DFT results

Q: What does PET-OMat-S (machine-learned potential) give for HfZrVS6 in Cm (remark: doubtful: it includes the strain energy of another functional's geometry)?
A: The E_form is -1.3 eV atom⁻¹.

Q: What does r2SCAN+D3(BJ)-ATM give for HgZn3S3Se in P3m1?
A: The E_form is -0.8 eV atom⁻¹.

Task: estimate the PBEsol result for Ba2PtGa in R3m.
Answer: E_form -0.6 eV atom⁻¹

Task: estimate the PBEsol result for CsSnBiI4Br2 in Cc.
Answer: E_form -1.0 eV atom⁻¹

Task: estimate the BEEF-vdW result for CsRbScAgF6 in R3 (remark: doubtful).
Answer: E_form -3.1 eV atom⁻¹

Q: What does PET-MAD-S 1.6 (machine-learned potential) give for Au4InBi in Cmcm?
A: The E_form is -0.1 eV atom⁻¹.

Task: estimate the LDA result for hexagonal YGaO3 in P6_3cm (remark: doubtful: it includes the strain energy of another functional's geometry).
Answer: E_form -3.1 eV atom⁻¹

Q: What does PBEsol give for PdAuAgCu in P4mm?
A: The E_form is -0.1 eV atom⁻¹.

Task: estimate the r2SCAN result for MgBeSn2P4 in I-4.
Answer: E_form -0.3 eV atom⁻¹

Task: estimate the PBEsol result for LuAlSi in Cmcm.
Answer: E_form -0.6 eV atom⁻¹

Task: estimate the vdW-DF3-opt2 result for Ti2C in P-3m1 (remark: doubtful: it includes the strain energy of another functional's geometry).
Answer: E_form -0.7 eV atom⁻¹

Q: What does PET-OMAD-S (machine-learned potential) give for Zn2Sn2BiAsSb2 in P1?
A: The E_form is 0.0 eV atom⁻¹.

Q: What does r2SCAN give for Cu4Zn2Sn2Se3STe4 in Cm?
A: The E_form is -0.4 eV atom⁻¹.

Q: What does HSE06 give for K2TeI3Br in Fmm2?
A: The E_form is -1.1 eV atom⁻¹.

Q: What does PET-OMat-S (machine-learned potential) give for Ir4CuPd3 in C222?
A: The E_form is 0.1 eV atom⁻¹.

Q: What does PET-OMat-S (machine-learned potential) give for VNiGe in Pnma?
A: The E_form is -0.4 eV atom⁻¹.